DFT results

HCOOH adsorbed on bare Co(0001), coverage 1.19 per nm², intact / rev-vdW-DF2 / shortest bond from adsorbate O to surface Co 2.05 Å